Simulation summary

With HSE06 hybrid DFT, we obtain for the (010) surface of MnFe3Co in Cm (5.9 Å film) a calculated band gap of 0.00 eV.
Calculations on a neutral Fe-on-C antisite in YScFe2CGe2 in Cm (28-atom cell, from the pure elements) with PET-OMat-S (machine-learned potential) yield a formation energy of 2.57 eV.
Calculations on Li substituting for Zn in monoclinic Zn2Pt3La2 in P2_1/m, No. 11 (site fraction 1/8) with DFT (PBEsol) yield a substitution energy E_sub of 0.20 eV.
Calculations on orthorhombic Sn2InAu4 in Pbam, No. 55 with DFT (PBEsol) yield a mean atomic volume of 22.1 Å^3/atom.
With DFT (PBEsol), we obtain for a (11-20)-oriented surface of rhombohedral CuAg2Co in R3m, No. 160 (film 5.4 angstroms in thickness) a work function of 4.36 eV.
With r2SCAN meta-GGA, we obtain for orthorhombic SnInNi2Co2Sb2 in Pmm2, No. 25 a mean density of states in a window of roughly ±0.4 eV centred on EF of 0.693 states/eV per atom, a polycrystalline shear modulus in the Voigt-Reuss-Hill approximation of 56.21 GPa, a Young's modulus E in the Hill approximation of 147.2 GPa, a mixing energy relative to CoNiInSb and CoNiSnSb in the Pmma structure of 18.99 meV atom⁻¹, a Poisson's ratio (Voigt–Reuss–Hill average) of 0.310 and an isotropic aggregate VP of 4.823 km/s.
With TM, we obtain for W substituting for Mo in trigonal MoP in P3m1, No. 156 (site fraction 1/18) a mean density of states in a window of roughly ±0.4 eV centred on EF of 0.412 states/eV per atom.
With SevenNet-l3i5 (machine-learned potential), we obtain for a (100)-oriented surface of tetragonal SnAgBa in P4/nmm, No. 129 (film 12.2 angstroms in thickness) a surface formation energy of 0.45 J/m^2.
Calculations on a neutral vanadium vacancy in trigonal NbHfVC3 in P3m1, No. 156 (24 atoms per supercell, pure elements as reference) with HSE06 hybrid DFT (remark: doubtful: it includes the strain energy of another functional's geometry) yield a formation energy of 6.33 eV.
With DFT (PBEsol), we obtain for tetragonal Ru4Ba4As3PF4 in I4mm, No. 107 a ΔHf of -1.91 eV/atom.
Calculations on the (010) surface of MgPb2Sn2Se5 in Imm2 (12.0 Å film) with LAK yield an electron affinity of 3.15 eV.
Calculations on tetragonal Pd3Rh in I4/mmm, No. 139 with r2SCAN meta-GGA yield a mean density of states in a window of roughly ±0.2 eV centred on EF of 1.015 states/eV per atom, an average electron speed at the Fermi level of 3.760 10⁵ m/s, a spin polarisation of the electronic states near the Fermi level of -24.78 % and a max. atomic spin moment ms of 1.263 μB.